DFT results

orthorhombic MoV₂Si (Ama2) by HSE06 -> density of states within about 0.2 eV of the Fermi level 0.334 states/eV per atom
Au2GaSb (I-42d), (110) surface, 8.0 Å film by PET-OMat-S (machine-learned potential) (remark: doubtful: the cells may differ in a second way, such as a distortion that only some of them made, so their differences needn't come from the stated change) -> surface energy 0.31 J/m²
tetragonal GaMnCu₂Se₄ (I-42m), Zn_Ga center, 1 of 4 replaced by PBEsol -> substitution energy 0.36 eV
rhombohedral VZr₂Hf₂N₅ (R-3m), O_N center (next to 3 Hf and 3 Zr), 1 of 20 replaced by r2SCAN (remark: doubtful) -> change in volume per atom 1.727 %
breyite (calcium metasilicate), Sn_Si center (site 1 of 3), 1 of 6 replaced by SevenNet-l3i5+D3(BJ) (machine-learned potential) -> substitution energy 5.04 eV
hexagonal MoWSe₃Te (P-6m2), P_Se center (site 2 of 3), 1 of 18 replaced by r2SCAN -> theoretical gap between filled and empty levels 0.000 eV
tetragonal CuAg₆ (I4/mmm), Au_Ag center (site 1 of 3), 1 of 30 replaced by LDA (remark: doubtful: it includes the strain energy of another functional's geometry) -> substitution energy -0.18 eV
Ru4CoAl5 (P4/mmm), (110) surface, 8.3 Å film by N12 -> theoretical band gap 0.00 eV